Computed values

formula & space group & system & functional & remark & result \\
\hline
LaCuPO & R-3m & - & r²SCAN & - & ρ_calc 5.903 g/cm3; average nearest-neighbor distance 2.335 Å; lattice parameter a 3.930 Å; c lattice constant 31.48 Å; mean Cu-site bond distance (CN = 4) 2.344 Å \\
Fe2InSi & P4/mmm & no spin & RPA@PBEsol & doubtful: it includes the strain energy of another functional's geometry & energy difference E − E(FM start) 17.22 meV per Fe atom \\